DFT results

With r²SCAN, we obtain for HfNbSi2P2 (space group P4mm, No. 99) a field gradient Vzz (Hf) of 0.58 ×10²¹ V/m², a field gradient's asymmetry (Hf) of 0.00, a quadrupole coupling size (Hf) of 47.6 MHz, a highest NQR line (Hf) of 10.2 MHz, a field gradient Vzz (Nb) of -4.00 ×10²¹ V/m² and a field gradient's asymmetry (Nb) of 0.00.